Simulation summary

Q: What does transition-state theory on ωB97M-V//r2SCAN+rVV10 give for bis(ethylcyclopentadienyl)ruthenium adsorbed on a full inhibitor layer of (3-aminopropyl)triethoxysilane (bound by APTES + H* → SiC7H18NO2* + C2H6O; 1.4 per nm²), less one molecule per cell, on a-SiO2 (4.1 OH/nm²) (cell footprint 1.45 nm²) (remark: not checked against measurements; one patch of a glass that a learned potential made; the slab has a lower form; with estimated vibrations)?
A: The Arrhenius desorption activation energy of the intact molecule at 250 °C is 1.19 eV, the base-10 logarithm of the rate constant for desorption of the intact molecule in s⁻¹ at 150 °C is 4.1, the base-10 logarithm of the rate constant for desorption of the intact molecule in s⁻¹ at 250 °C is 6.8 and the base-10 logarithm of the rate constant for desorption of the intact molecule in s⁻¹ at 350 °C is 8.6.

Task: estimate the transition-state theory on r2SCAN+rVV10 result for H2O adsorbed on a full inhibitor layer of ethanol (bound by EtOH → C2H5O* + ½ H2; 6.7 per nm²) on bare TiN(100) (1.78 nm² cell) (remark: this method missed its lab check on layers' densities and losses; the reference surface relaxed to a lower form).
Answer: Arrhenius desorption activation energy of the intact molecule at 250 °C 0.99 eV, log10 A (s⁻¹), molecular desorption, 250 °C 17.1, base-10 logarithm of the rate constant for desorption of the intact molecule in s⁻¹ at 150 °C 5.3, base-10 logarithm of the rate constant for desorption of the intact molecule in s⁻¹ at 250 °C 7.6, base-10 logarithm of the rate constant for desorption of the intact molecule in s⁻¹ at 350 °C 9.1 and base-10 logarithm of the rate constant for desorption of the intact molecule in s⁻¹ at 450 °C 10.2

Q: What does transition-state theory on optB88-vdW//r2SCAN+rVV10 give for RuO4 adsorbed on a full inhibitor layer of pivalic acid (bound by tBuCOOH → C5H9O2* + ½ H2; 3.8 per nm²), less one molecule per cell, on clean Ru(0001) (cell footprint 1.57 nm²) (remark: not checked against measurements; the inhibitors move aside, over an unknown barrier; with estimated vibrations)?
A: The Arrhenius desorption activation energy of the intact molecule at 250 °C is 4.11 eV, the base-10 logarithm of the rate constant for desorption of the intact molecule in s⁻¹ at 150 °C is -31.2, the base-10 logarithm of the rate constant for desorption of the intact molecule in s⁻¹ at 250 °C is -21.9 and the base-10 logarithm of the rate constant for desorption of the intact molecule in s⁻¹ at 350 °C is -15.5.

Q: What does transition-state theory on HSE06-D3(BJ)//r2SCAN+rVV10 give for (cyclopentadienyl)tris(dimethylamido)hafnium adsorbed on a full inhibitor layer of benzenethiol (bound by PhSH + OH* → C6H5S* + H2O; 4.2 per nm²), less one molecule per cell, on a-HfO2 (6.7 OH/nm²) (cell footprint 1.19 nm²) (remark: not checked against measurements; one patch of a glass that a learned potential made; with estimated vibrations)?
A: The Arrhenius desorption activation energy of the intact molecule at 250 °C is 0.85 eV, the base-10 logarithm of the rate constant for desorption of the intact molecule in s⁻¹ at 150 °C is 8.9, the base-10 logarithm of the rate constant for desorption of the intact molecule in s⁻¹ at 250 °C is 10.9 and the base-10 logarithm of the rate constant for desorption of the intact molecule in s⁻¹ at 350 °C is 12.2.

Task: estimate the transition-state theory on optB88-vdW//r2SCAN+rVV10 result for HfCl4 adsorbed on θ-TaN(0001), with a full layer of NH in the places of the next N (cell footprint 0.89 nm²) (remark: not checked against measurements; its electronic state is in doubt).
Answer: Arrhenius desorption activation energy of the intact molecule at 250 °C 1.18 eV, base-10 logarithm of the rate constant for desorption of the intact molecule in s⁻¹ at 150 °C 3.6, base-10 logarithm of the rate constant for desorption of the intact molecule in s⁻¹ at 250 °C 6.3, base-10 logarithm of the rate constant for desorption of the intact molecule in s⁻¹ at 350 °C 8.1 and base-10 logarithm of the rate constant for desorption of the intact molecule in s⁻¹ at 450 °C 9.3

Q: What does transition-state theory on optB88-vdW//r2SCAN+rVV10 give for tetrakis(dimethylamido)zirconium adsorbed on a full inhibitor layer of aniline (bound by aniline → C6H6N* + ½ H2; 2.0 per nm²) on clean W(110) (cell footprint 1.48 nm²) (remark: not checked against measurements; its electronic state is in doubt; with estimated vibrations)?
A: The Arrhenius desorption activation energy of the intact molecule at 250 °C is 1.02 eV, the base-10 logarithm of the rate constant for desorption of the intact molecule in s⁻¹ at 150 °C is 6.8, the base-10 logarithm of the rate constant for desorption of the intact molecule in s⁻¹ at 250 °C is 9.2 and the base-10 logarithm of the rate constant for desorption of the intact molecule in s⁻¹ at 350 °C is 10.7.

Q: What does transition-state theory on optB88-vdW//r2SCAN+rVV10 give for HfCl4 adsorbed on a full inhibitor layer of HCOOH (bound by HCOOH + NH2* → CHO2* + NH3; 4.3 per nm²) on amorphous Si3N4 film surface with NH2 and NH site densities of 4.3 and 4.3 nm⁻², respectively (cell footprint 1.16 nm²) (remark: not checked against measurements; one patch of a glass that a learned potential made; the slab has a lower form; with estimated vibrations)?
A: The Arrhenius desorption activation energy of the intact molecule at 250 °C is 1.58 eV, the base-10 logarithm of the rate constant for desorption of the intact molecule in s⁻¹ at 150 °C is -1.7, the base-10 logarithm of the rate constant for desorption of the intact molecule in s⁻¹ at 250 °C is 1.9 and the base-10 logarithm of the rate constant for desorption of the intact molecule in s⁻¹ at 350 °C is 4.3.

Task: estimate the transition-state theory on optB88-vdW//r2SCAN+rVV10 result for bis(ethylbenzene)molybdenum adsorbed on a full inhibitor layer of butylphosphonic acid (bound by BuPO3H2 + OH* → PC4H10O3* + H2O; 5.4 per nm²), less one molecule per cell, on a-Al2O3 (7.2 OH/nm²) (cell footprint 1.11 nm²) (remark: not checked against measurements; crowded by its periodic images; one patch of a glass that a learned potential made; the reference layer relaxed to a lower form; the slab has a lower form; with estimated vibrations).
Answer: Arrhenius desorption activation energy of the intact molecule at 250 °C 1.16 eV, base-10 logarithm of the rate constant for desorption of the intact molecule in s⁻¹ at 150 °C 4.6, base-10 logarithm of the rate constant for desorption of the intact molecule in s⁻¹ at 250 °C 7.3 and base-10 logarithm of the rate constant for desorption of the intact molecule in s⁻¹ at 350 °C 9.0

Q: What does transition-state theory on r2SCAN+rVV10 give for MoO2Cl2 adsorbed on a full inhibitor layer of ethanol (bound by EtOH → C2H5O* + ½ H2; 5.4 per nm²) on bare Co(0001) (1.47 nm² cell) (remark: not checked against measurements; it binds more strongly between the inhibitors; rates may be too high at low temperature; the adsorbed precursor is ionized, so this holds only at about one per cell; with estimated vibrations)?
A: The Arrhenius desorption activation energy of the intact molecule at 400 °C is 0.68 eV, the log10 A (s⁻¹), molecular desorption, 400 °C is 16.4, the base-10 logarithm of the rate constant for desorption of the intact molecule in s⁻¹ at 250 °C is 9.9, the base-10 logarithm of the rate constant for desorption of the intact molecule in s⁻¹ at 400 °C is 11.4 and the base-10 logarithm of the rate constant for desorption of the intact molecule in s⁻¹ at 550 °C is 12.3.

Q: What does transition-state theory on HSE06-D3(BJ)//r2SCAN+rVV10 give for tetrakis(dimethylamido)hafnium adsorbed on a full inhibitor layer of aniline (bound by aniline + OH* → C6H6N* + H2O; 2.3 per nm²), less one molecule per cell, on hydroxylated monoclinic ZrO2 (-111) surface with a bridging OH density of 4.5 nm⁻² (cell footprint 1.33 nm²) (remark: not checked against measurements; with estimated vibrations)?
A: The Arrhenius desorption activation energy of the intact molecule at 250 °C is 1.25 eV, the base-10 logarithm of the rate constant for desorption of the intact molecule in s⁻¹ at 150 °C is 4.2, the base-10 logarithm of the rate constant for desorption of the intact molecule in s⁻¹ at 250 °C is 7.0 and the base-10 logarithm of the rate constant for desorption of the intact molecule in s⁻¹ at 350 °C is 9.0.

Task: estimate the transition-state theory on rev-vdW-DF2//r2SCAN+rVV10 result for (ethylcyclopentadienyl)(pyrrolyl)ruthenium adsorbed on bare Mo(110) (1.12 nm² cell) (remark: this method missed its lab check on desorption; the adsorbed molecule has a nearly broken bond).
Answer: Arrhenius desorption activation energy of the intact molecule at 250 °C 4.25 eV, base-10 logarithm of the rate constant for desorption of the intact molecule in s⁻¹ at 150 °C -32.5, base-10 logarithm of the rate constant for desorption of the intact molecule in s⁻¹ at 250 °C -22.8, base-10 logarithm of the rate constant for desorption of the intact molecule in s⁻¹ at 350 °C -16.3 and base-10 logarithm of the rate constant for desorption of the intact molecule in s⁻¹ at 450 °C -11.6

Q: What does transition-state theory on optB88-vdW//r2SCAN+rVV10 give for bis(cyclopentadienyl)ruthenium adsorbed on a full inhibitor layer of acetic acid (bound by AcOH → C2H3O2* + ½ H2; 6.7 per nm²), less one molecule per cell, on clean Cu(111) (cell footprint 1.48 nm²) (remark: not checked against measurements; with estimated vibrations)?
A: The Arrhenius desorption activation energy of the intact molecule at 250 °C is 0.62 eV, the base-10 logarithm of the rate constant for desorption of the intact molecule in s⁻¹ at 150 °C is 8.8, the base-10 logarithm of the rate constant for desorption of the intact molecule in s⁻¹ at 250 °C is 10.3 and the base-10 logarithm of the rate constant for desorption of the intact molecule in s⁻¹ at 350 °C is 11.2.

Task: estimate the transition-state theory on r2SCAN+rVV10 result for bis(ethylbenzene)molybdenum adsorbed on bare Pt(111) (1.07 nm² cell) (remark: a structure isn't fully relaxed; crowded by its periodic images; its electronic state is in doubt; the adsorbed molecule has a nearly broken bond).
Answer: Arrhenius desorption activation energy of the intact molecule at 250 °C 3.79 eV, log10 A (s⁻¹), molecular desorption, 250 °C 20.8, base-10 logarithm of the rate constant for desorption of the intact molecule in s⁻¹ at 150 °C -24.4, base-10 logarithm of the rate constant for desorption of the intact molecule in s⁻¹ at 250 °C -15.7, base-10 logarithm of the rate constant for desorption of the intact molecule in s⁻¹ at 350 °C -9.9 and base-10 logarithm of the rate constant for desorption of the intact molecule in s⁻¹ at 450 °C -5.7

Task: estimate the transition-state theory on optB88-vdW//r2SCAN+rVV10 result for tetrakis(dimethylamido)hafnium adsorbed on bare NiAl(110) (0.92 nm² cell) (remark: not checked against measurements; crowded by its periodic images).
Answer: Arrhenius desorption activation energy of the intact molecule at 250 °C 2.23 eV, base-10 logarithm of the rate constant for desorption of the intact molecule in s⁻¹ at 150 °C -3.1, base-10 logarithm of the rate constant for desorption of the intact molecule in s⁻¹ at 250 °C 2.0, base-10 logarithm of the rate constant for desorption of the intact molecule in s⁻¹ at 350 °C 5.4 and base-10 logarithm of the rate constant for desorption of the intact molecule in s⁻¹ at 450 °C 7.9

Task: estimate the transition-state theory on rev-vdW-DF2//r2SCAN+rVV10 result for TiCl4 adsorbed on a full inhibitor layer of butanethiol (bound by BuSH + OH* → C4H9S* + H2O; 2.7 per nm²), less one molecule per cell, on a-TiO2 (4.1 OH/nm²) (cell footprint 1.46 nm²) (remark: not checked against measurements; one patch of a glass that a learned potential made; with estimated vibrations).
Answer: Arrhenius desorption activation energy of the intact molecule at 250 °C 1.26 eV, base-10 logarithm of the rate constant for desorption of the intact molecule in s⁻¹ at 150 °C 2.0, base-10 logarithm of the rate constant for desorption of the intact molecule in s⁻¹ at 250 °C 4.9 and base-10 logarithm of the rate constant for desorption of the intact molecule in s⁻¹ at 350 °C 6.9

Task: estimate the transition-state theory on r2SCAN+rVV10 result for tris(acetylacetonato)ruthenium adsorbed on a-Ta2O5 (4.7 OH/nm²) (cell footprint 1.27 nm²) (remark: not checked against measurements; crowded by its periodic images; one patch of a glass that a learned potential made; the slab has a lower form).
Answer: Arrhenius desorption activation energy of the intact molecule at 250 °C 1.83 eV, log10 A (s⁻¹), molecular desorption, 250 °C 21.7, base-10 logarithm of the rate constant for desorption of the intact molecule in s⁻¹ at 150 °C -0.1, base-10 logarithm of the rate constant for desorption of the intact molecule in s⁻¹ at 250 °C 4.1, base-10 logarithm of the rate constant for desorption of the intact molecule in s⁻¹ at 350 °C 6.9 and base-10 logarithm of the rate constant for desorption of the intact molecule in s⁻¹ at 450 °C 8.9

Q: What does transition-state theory on r2SCAN+rVV10 give for MoO2Cl2 adsorbed on a full inhibitor layer of ethanol (bound by EtOH + OH* → C2H5O* + H2O; 3.4 per nm²) on amorphous WO3 with 4.1 OH per nm² (a model of tungsten's native oxide) (1.46 nm² cell) (remark: not checked against measurements; one patch of a glass that a learned potential made; with estimated vibrations)?
A: The Arrhenius desorption activation energy of the intact molecule at 400 °C is 0.73 eV, the log10 A (s⁻¹), molecular desorption, 400 °C is 17.2, the base-10 logarithm of the rate constant for desorption of the intact molecule in s⁻¹ at 250 °C is 10.1, the base-10 logarithm of the rate constant for desorption of the intact molecule in s⁻¹ at 400 °C is 11.7 and the base-10 logarithm of the rate constant for desorption of the intact molecule in s⁻¹ at 550 °C is 12.6.

Q: What does transition-state theory on HSE06-D3(BJ)//r2SCAN+rVV10 give for BCl3 adsorbed on clean silicon (100) surface with p(2×2) ordering of buckled dimers (cell footprint 1.18 nm²) (remark: not checked against measurements)?
A: The Arrhenius desorption activation energy of the intact molecule at 250 °C is 1.07 eV, the base-10 logarithm of the rate constant for desorption of the intact molecule in s⁻¹ at 150 °C is 3.7, the base-10 logarithm of the rate constant for desorption of the intact molecule in s⁻¹ at 250 °C is 6.1, the base-10 logarithm of the rate constant for desorption of the intact molecule in s⁻¹ at 350 °C is 7.7 and the base-10 logarithm of the rate constant for desorption of the intact molecule in s⁻¹ at 450 °C is 8.9.

Task: estimate the transition-state theory on r2SCAN+rVV10 result for MoCl5 adsorbed on a full inhibitor layer of acetic acid (bound by AcOH + OH* → C2H3O2* + H2O; 5.6 per nm²), less one molecule per cell, on Cu2O(100) with a bridging OH density of 5.6 nm⁻², as a model of the native oxide on Cu (cell footprint 1.43 nm²) (remark: not checked against measurements; with estimated vibrations).
Answer: Arrhenius desorption activation energy of the intact molecule at 400 °C 1.87 eV, log10 A (s⁻¹), molecular desorption, 400 °C 17.7, base-10 logarithm of the rate constant for desorption of the intact molecule in s⁻¹ at 250 °C -0.4, base-10 logarithm of the rate constant for desorption of the intact molecule in s⁻¹ at 400 °C 3.7 and base-10 logarithm of the rate constant for desorption of the intact molecule in s⁻¹ at 550 °C 6.2

Q: What does transition-state theory on r2SCAN+rVV10 give for tetrakis(ethylmethylamido)hafnium adsorbed on AlN(0001) with 75% of the surface Al atoms bearing NH2 and 25% bearing NH3 (cell footprint 1.00 nm²) (remark: not checked against measurements; crowded by its periodic images; the polar slab has an unscreened field)?
A: The Arrhenius desorption activation energy of the intact molecule at 250 °C is 0.89 eV, the log10 A (s⁻¹), molecular desorption, 250 °C is 19.9, the base-10 logarithm of the rate constant for desorption of the intact molecule in s⁻¹ at 150 °C is 9.3, the base-10 logarithm of the rate constant for desorption of the intact molecule in s⁻¹ at 250 °C is 11.3 and the base-10 logarithm of the rate constant for desorption of the intact molecule in s⁻¹ at 350 °C is 12.7.